Compound; Space group; Method; Remark; Result
Ni2S3; R-3; r²SCAN; -; net magnetic moment 0.01 μB/atom
RbKFe2P2; P4mm; r²SCAN+rVV10; -; "electrons per atom (filled shells, Rb 4p) 6.0; band centre from the Fermi level (filled shells, Rb 4p) -12.90 eV; electrons per atom (filled shells, K 3p) 6.0; band centre from the Fermi level (filled shells, K 3p) -15.44 eV; electrons per atom (filled shells, Fe 3d) 6.7; band centre from the Fermi level (filled shells, Fe 3d) -3.19 eV"
Ti3Mn3SiAs2; P-62m; r²SCAN; metallic, and in good metals electrons carry most of the heat; "bulk over shear modulus 1.57; longitudinal sound speed 6.13 km/s; transverse sound speed 3.60 km/s; mean sound speed 3.99 km/s; Debye temperature 485 K; minimum lattice thermal conductivity 1.2 W/(m K)"
C₁₄H₁₃CoNO₇; P1̄, No. 2; r²SCAN+rVV10; -; "elastic constant (C24) 4.4 GPa; elastic constant (C25) 2.5 GPa; elastic constant (C26) 5.2 GPa; elastic constant (C34) -6.7 GPa; elastic constant (C35) 3.0 GPa; elastic constant (C36) 0.2 GPa"